First-principles data

Q: What does B2GP-PLYP-D3(BJ)//ωB97X-D3(BJ) give for the gas-phase dissociative ionization e⁻ + AlH2(NH3) → AlH(NH3)⁺ + H + 2 e⁻ (remark: not checked against measurements)?
A: The reaction threshold energy from thermochemistry at 0 K is 8.91 eV.

Task: estimate the r2SCAN-D4//ωB97X-D3(BJ) result for the gas-phase dissociative ionization e⁻ + Fe(acac)2 → Fe(acac)⁺ + acac + 2 e⁻ (acac: acetylacetonato) (remark: not checked against measurements).
Answer: reaction threshold energy from thermochemistry at 0 K 11.10 eV

Q: What does r2SCAN-D4//ωB97X-D3(BJ) give for the gas-phase dissociative electron attachment e⁻ + Au(NH3) → Au⁻ + NH3 (remark: not checked against measurements)?
A: The reaction threshold energy from thermochemistry at 0 K is -1.54 eV.

Q: What does ωB97M-V//ωB97X-D3(BJ) give for the gas-phase dissociative ionization e⁻ + B(OiPr)3 → B(OiPr)2 + OiPr⁺ (rearranged) + 2 e⁻ (remark: not checked against measurements)?
A: The reaction threshold energy from thermochemistry at 0 K is 11.47 eV.

Task: estimate the B2GP-PLYP-D3(BJ)//ωB97X-D3(BJ) result for the gas-phase dissociative ionization e⁻ + SiMe2(OSiMe3) → SiMe(OSiMe3)⁺ + CH3 + 2 e⁻ (remark: not checked against measurements).
Answer: reaction threshold energy from thermochemistry at 0 K 9.74 eV

Q: What does CCSD(T)//ωB97X-D3(BJ) give for the gas-phase dissociative ionization e⁻ + Mg(NEtMe)(OH) → Mg(OH) + NEtMe⁺ (rearranged) + 2 e⁻ (remark: not checked against measurements)?
A: The reaction threshold energy from thermochemistry at 0 K is 8.23 eV.

Task: estimate the ωB97M-V//ωB97X-D3(BJ) result for the electron-induced dipolar dissociation of gaseous RuHCl into Cl⁻ and RuH⁺ (remark: not checked against measurements; a ground state's spin is unsure).
Answer: reaction threshold energy from thermochemistry at 0 K 8.10 eV

Task: estimate the CCSD(T)//ωB97X-D3(BJ) result for the ionizing collision of an electron with a free AlCl3(C2H4) molecule producing AlCl2(C2H4) + Cl⁺ + 2e (remark: not checked against measurements).
Answer: reaction threshold energy from thermochemistry at 0 K 17.38 eV

Task: estimate the B2GP-PLYP-D3(BJ)//ωB97X-D3(BJ) result for the ionizing collision of an electron with a free NHF molecule producing NF + H⁺ + 2e (remark: not checked against measurements).
Answer: reaction threshold energy from thermochemistry at 0 K 16.64 eV

Q: What does B2GP-PLYP-D3(BJ)//ωB97X-D3(BJ) give for the gas-phase dissociative electron attachment e⁻ + GeMe2Br2 → GeMe2Br⁻ + Br (remark: not checked against measurements)?
A: The reaction threshold energy from thermochemistry at 0 K is 1.58 eV.

Q: What does B2GP-PLYP-D3(BJ)//ωB97X-D3(BJ) give for the gas-phase dissociative electron attachment e⁻ + TiCpBr2 → TiBr2⁻ + Cp (remark: not checked against measurements; a ground state's spin is unsure)?
A: The reaction threshold energy from thermochemistry at 0 K is 2.80 eV.

Task: estimate the ωB97M-V//ωB97X-D3(BJ) result for the gas-phase electron-impact dissociative ionization Nb(SiH3)Cl4 + e⁻ → SiH3⁺ + NbCl4 + 2e⁻ (remark: not checked against measurements).
Answer: reaction threshold energy from thermochemistry at 0 K 9.34 eV

Task: estimate the CCSD(T)//ωB97X-D3(BJ) result for the gas-phase reaction e + YS → S⁺ + Y + 2e (remark: not checked against measurements; an atom's spin-orbit lowering may be too small).
Answer: reaction threshold energy from thermochemistry at 0 K 15.50 eV

Q: What does PBE0-D3(BJ)//ωB97X-D3(BJ) give for the ionizing collision of an electron with a free InH2Cl molecule producing InHCl + H⁺ + 2e (remark: not checked against measurements)?
A: The reaction threshold energy from thermochemistry at 0 K is 16.43 eV.

Task: estimate the ωB97M-V//ωB97X-D3(BJ) result for electron-impact dissociative attachment of PBr3 gas forming PBr2 and Br⁻ (remark: not checked against measurements).
Answer: reaction threshold energy from thermochemistry at 0 K -0.70 eV

Q: What does r2SCAN-D4//ωB97X-D3(BJ) give for the electron-induced dipolar dissociation of gaseous InCl2(OH2) into Cl⁻ and InCl(OH2)⁺ (remark: not checked against measurements)?
A: The reaction threshold energy from thermochemistry at 0 K is 7.20 eV.

Q: What does PBE0-D3(BJ)//ωB97X-D3(BJ) give for the dissociative attachment of a free electron to RuOF4 (gas phase, products RuF4⁻ and O) (remark: not checked against measurements)?
A: The reaction threshold energy from thermochemistry at 0 K is -1.07 eV.

Task: estimate the PBE0-D3(BJ)//ωB97X-D3(BJ) result for the gas-phase ion-pair formation e⁻ + PbS → Pb⁺ + S⁻ + e⁻ (remark: not checked against measurements).
Answer: reaction threshold energy from thermochemistry at 0 K 8.76 eV

Q: What does B2GP-PLYP-D3(BJ)//ωB97X-D3(BJ) give for the gas-phase dissociative ionization e⁻ + GeCl2(OH2) → GeCl2⁺ + H2O + 2 e⁻ (remark: not checked against measurements)?
A: The reaction threshold energy from thermochemistry at 0 K is 10.60 eV.

Q: What does ωB97M-V//ωB97X-D3(BJ) give for the gas-phase dissociative electron attachment e⁻ + CF3CH2I → CF3 + CH2I⁻ (parent molecule: 1,1,1-trifluoro-2-iodoethane) (remark: not checked against measurements)?
A: The reaction threshold energy from thermochemistry at 0 K is 3.05 eV.

Q: What does r2SCAN-D4//ωB97X-D3(BJ) give for the dissociative attachment of a free electron to SnFCl3 (gas phase, products SnFCl2⁻ and Cl) (remark: not checked against measurements)?
A: The reaction threshold energy from thermochemistry at 0 K is -0.49 eV.

Q: What does B2GP-PLYP-D3(BJ)//ωB97X-D3(BJ) give for the dissociative attachment of a free electron to YCl2Br (gas phase, products YClBr⁻ and Cl) (remark: not checked against measurements)?
A: The reaction threshold energy from thermochemistry at 0 K is 3.65 eV.

Q: What does CCSD(T)//ωB97X-D3(BJ) give for the gas-phase ion-pair formation e⁻ + VO(OH)3 → V(OH)3⁺ + O⁻ + e⁻ (remark: not checked against measurements; some of this molecule's thresholds have a large triples correction)?
A: The reaction threshold energy from thermochemistry at 0 K is 12.62 eV.

Q: What does r2SCAN-D4//ωB97X-D3(BJ) give for the gas-phase ion-pair formation e⁻ + Ru(dmbd)(CO) → Ru(CO)⁻ + dmbd⁺ + e⁻ (dmbd: 2,3-dimethylbutadiene) (remark: not checked against measurements)?
A: The reaction threshold energy from thermochemistry at 0 K is 9.71 eV.

Task: estimate the ωB97M-V//ωB97X-D3(BJ) result for the gas-phase dissociative electron attachment e⁻ + Sn(O)Me2 → SnMe2 + O⁻ (remark: not checked against measurements).
Answer: reaction threshold energy from thermochemistry at 0 K 2.08 eV

Q: What does r2SCAN-D4//ωB97X-D3(BJ) give for the gas-phase ion-pair formation e⁻ + ZnH(OMe) → ZnH⁻ + OCH3⁺ (rearranged) + e⁻ (remark: not checked against measurements)?
A: The reaction threshold energy from thermochemistry at 0 K is 10.19 eV.

Task: estimate the B2GP-PLYP-D3(BJ)//ωB97X-D3(BJ) result for the gas-phase dissociative electron attachment e⁻ + AsCl2(NHMe) → AsCl(NHMe)⁻ + Cl (remark: not checked against measurements).
Answer: reaction threshold energy from thermochemistry at 0 K 1.94 eV

Q: What does B2GP-PLYP-D3(BJ)//ωB97X-D3(BJ) give for the production of OH⁻ plus SnF3 by dissociative attachment of a free electron to vapor-phase SnF3(OH) (remark: not checked against measurements)?
A: The reaction threshold energy from thermochemistry at 0 K is 1.88 eV.

Q: What does CCSD(T)//ωB97X-D3(BJ) give for the gas-phase ion-pair formation e⁻ + P(iPr)Cl2 → P(iPr)Cl⁺ + Cl⁻ + e⁻ (remark: not checked against measurements)?
A: The reaction threshold energy from thermochemistry at 0 K is 7.87 eV.

Q: What does CCSD(T)//ωB97X-D3(BJ) give for the gas-phase dissociative ionization e⁻ + SiH2(OEt) → SiH2 + OEt⁺ (rearranged) + 2 e⁻ (remark: not checked against measurements)?
A: The reaction threshold energy from thermochemistry at 0 K is 10.04 eV.

Task: estimate the B2GP-PLYP-D3(BJ)//ωB97X-D3(BJ) result for the gas-phase dissociative ionization e⁻ + GaMe3(NH3) → GaMe2(NH3) + CH3⁺ + 2 e⁻ (remark: not checked against measurements).
Answer: reaction threshold energy from thermochemistry at 0 K 13.08 eV

Q: What does ωB97M-V//ωB97X-D3(BJ) give for the gas-phase dissociative ionization e⁻ + SnH3(NMe2) → SnH3 + NMe2⁺ + 2 e⁻ (remark: not checked against measurements; a ground state's spin is unsure; the ion is taken intact, though it has a lower isomer)?
A: The reaction threshold energy from thermochemistry at 0 K is 11.33 eV.